Calculations on cubic perovskite BaMoO₃ (space group Pm3̄m, no. 221) with PBEsol+U yield a volume of 13 Å³ per atom.
Calculations on ScAlN₂ (space group P3m1, no. 156) ((0001) in-plane biaxial strain of -1.6%) with PET-OMAD-S (machine-learned potential) yield a volume of 12 Å³ per atom.
With PET-OMat-S (machine-learned potential), we obtain for Pd5AgS (space group P4/mmm) a volume of 16 Å³ per atom.
Calculations on Hf₃Rh₆Zn₂Ga (space group Immm, no. 71) with HSE06 yield a volume of 15 Å³ per atom.
Calculations on Nb₂Pt (space group P4/nmm, no. 129) with HSE06 yield a volume of 17 Å³ per atom.
Calculations on In₂S₂Te (space group I4₁md, no. 109) with r2SCAN yield a volume of 32 Å³ per atom.
With r2SCAN+rVV10, we obtain for GaAlSeS (space group P3m1, no. 156) ((0001) in-plane biaxial strain of -3%) a volume of 22 Å³ per atom.
With PET-OMat-S (machine-learned potential), we obtain for TiTa₂Sb (space group Ama2, no. 40) a volume of 18 Å³ per atom.